Crystal	Case	Functional	Remark	Shortest bond from adsorbate F to surface Ga [Å]	Shortest bond from adsorbate Si to surface N [Å]	Largest change in Si-F bond length on adsorption [Å]
SiF4 adsorbed on the clean GaN(10-10) surface	not dissociated, surface concentration 1.01E14 cm-2	r2SCAN+rVV10	partly dissociated, with a bond stretched by over 18%	1.92	1.73	0.359